DFT results

Within Boltzmann equation in r2SCAN, NiAs-type baria is found to have a share of the lattice thermal conductivity that is tunnelling between modes at 300 K by the Boltzmann equation in r2SCAN of 4.22 %, a ratio of the lattice thermal conductivity in r2SCAN at 300 K in the best direction to that in the worst of 1.18, a lattice thermal conductivity in r2SCAN at 300 K in the worst direction of 4.23 W/(m K), a mean width of the phonons, as a share of their frequency, in r2SCAN at 300 K of 4.2 % and a mean lattice thermal conductivity at 300 K by the Boltzmann equation in r2SCAN of 4.48 W/(m K). Measurements on BaO (Fm-3m) find a thermal conductivity of 3 W/(m K) (ceramic, 298 K). Within r2SCAN, Pt₃Bi₂Se₂ in I2₁3 is found to have an energy of formation of -0.3 eV/atom.